DFT results

* HfZrSeO5, sheet: DFT-LDA (remark: doubtful) valence band maximum below the vacuum level 5.0 eV
* AlZnPd, (110) surface slab, film thickness ~8 Å: DFT (PBEsol) DOS within ~0.2 eV of EF 0.391 states/eV per atom
* KF, (110) film, about 11 Å thick, with Na for the outermost K: DFT (PBE) E_vac − E_CBM 1.3 eV
* rock-salt RbCl [Fm-3m], (001) surface, 9.8 Å film: PBE0@PBE valence band maximum below the vacuum level 7.5 eV
* HfSiC2 [P3m1, #156], point defect Ga_Si (site 1 of 2), 1 of 18 replaced: r2SCAN meta-GGA substitutional energy 1.8 eV
* SnInAg [Cm, #8], (010) slab, thickness t = 4.3 Å: DFT (PBEsol) (remark: doubtful) DOS within ~0.2 eV of EF 0.581 states/eV per atom
* HfTiO4 [C2/m], (110) surface, 3.6 Å film: DFT (PBEsol) E_vac − E_CBM 3.8 eV
* W3GeSi5 [Fmm2, #42]: DFT (PBEsol) cell volume per atom 14 A^3/atom
* Sn2ZnO3 [Cm, #8]: DFT (PBE) density ρ 5.671 g/cm3, avg. NN distance rNN 2.140 angstrom, unit-cell edge length a 9.585 angstrom, b lattice parameter 5.474 angstrom, length of lattice vector c 8.422 angstrom, ∠(a, c) of the conventional cell 111.6 degrees
* Cs3RbBr2I2 [R-3m]: PET-MAD-S 1.6 (machine-learned potential) (remark: without LO-TO splitting) highest Γ-point phonon frequency 96 cm^-1
* hexagonal Laves phase Fe2Ti, point defect Mo_Fe (site 2 of 2), doped with 12.5% molybdenum: DFT (PBE) spin polarization around the Fermi energy -9.02 %, net spin magnetization integrated over the cell 8.607 Bohr magnetons, highest spin moment of any atom 1.601 Bohr magnetons
* IrTiO4 [Cmmm, #65], (100) slab, thickness t = 9.6 Å: DFT (PBEsol) avg. NN distance rNN 1.919 angstrom, distance between the top and bottom atomic planes of the slab 8.795 angstrom, shortest interatomic distance d_min 1.848 angstrom
* L12 FeNi3 [Pm-3m, #221], (111) slab, thickness t = 6.0 Å: vdW-DF-C09 net spin moment 1.2 μB per atom
* 1T-titanium diselenide [P-3m1, #164], neutral point defect V_Ti, 27-atom supercell, Ti-rich conditions: SevenNet-l3i5 (machine-learned potential) (remark: doubtful: it includes the strain energy of another functional's geometry) ΔEf 5.0 eV
* NiSBr [Pmmn, #59], two-dimensional structure, number of layers: 2: optB88-vdW electron work function 5.5 eV
* CdPbSSe [R3m, #160]: PET-MAD-S 1.6 (machine-learned potential) ΔHf -0.7 eV/atom